trigonal Pt₄NbSe₈Te₂ in P3m1, #156 (P = 1 GPa) was studied in HSE06+D3(BJ), where its electronic DOS in a window of about ±0.4 eV centered on the Fermi energy equals 0.266 states/eV per atom.
Within GFN1-xTB (tight binding), rhombohedral Sn₂Ge₉Si₅ in R3m, #160 is found to have an electronic DOS in a window of about ±0.4 eV centered on the Fermi energy of 0.110 states/eV per atom.
Within r²SCAN, trigonal Mo₃NbS₇Se in P3m1, #156 is found to have an electronic DOS in a window of about ±0.4 eV centered on the Fermi energy of 0.201 states/eV per atom.
Within optB88-vdW, monoclinic Ti₄Si₅Ge₃ in Cm, #8 (fixed Zr₄Si₅Ge₃ cell) is found to have an electronic DOS in a window of about ±0.4 eV centered on the Fermi energy of 0.450 states/eV per atom.